First-principles data

| formula | system | method | remark | 298 K reaction entropy at 1 bar [J/(mol K)] | ΔZPE of reaction [kJ/mol] |
|---|---|---|---|---|---|
| the gas-phase addition MoO2Br2 + SiH3N(CH3)2 → MoO(N(CH3)2)(SiH3O)Br2 | - | ωB97X-D3(BJ) | - | -173.6 | 4.8 |
| the gas-phase oxidative addition Cu(hfac) + NH3 → CuH(hfac)(NH2) | hfac: hexafluoroacetylacetonate | ωB97X-D3(BJ) | a species has a lower, rearranged form; a species is a high-lying triplet, not what would really form | -124.3 | -10.7 |
| ligand redistribution RhH2Cl(g) + SiH4(g) → RhH3(g) + SiH3Cl(g) | - | ωB97X-D3(BJ) | - | -0.3 | 0.0 |
| gas-phase reaction Mo(N(CH3)2)4 + Si(NH2)4 → Mo(N(CH3)2)3(NH2) + Si(NH2)3(N(CH3)2) | second reactant: a molecular model of an amino group; surface modeled: silicon nitride | ωB97X-D3(BJ) | - | 26.1 | 1.4 |